{"compound": "V_Ga near the Al2O3/In0.5Ga0.5As(001) interface with As termination", "system": "5.4 Å into the In0.5Ga0.5As from interface 1, the upper As-terminated (001) face of In0.5Ga0.5As against Al2O3, at a site bonded to 4 As", "method": "HSE06", "remark": "one site in one model; one charge is only metastable; the defect moves or rebonds away from this site; this method missed its lab check", "+3/+1 CTL relative to the In0.5Ga0.5As VBM [eV]": -0.10, "E_CBM(In0.5Ga0.5As) − ε(+3/+1) [eV]": 0.62, "(+3/+1) charge transition level above the VBM of amorphous Al2O3 [eV]": 3.97, "EC − Et (+3/+1, a-Al2O3) [eV]": 1.47, "+2/+1 CTL relative to the In0.5Ga0.5As VBM [eV]": -0.31, "E_CBM(In0.5Ga0.5As) − ε(+2/+1) [eV]": 0.83}